Computed values

compound	method	separation work [J m-2]	shortest interfacial contact distance [angstrom]	interface dipole barrier [eV]
tetragonal BaWO4(001)/cubic SrMnO3(100) junction	r2SCAN+rVV10	1.42	2.02	-0.974
orthorhombic BaCO3(100)/TiO2(101) (P42/mnm) junction	r2SCAN+rVV10	1.02	2.04	-1.75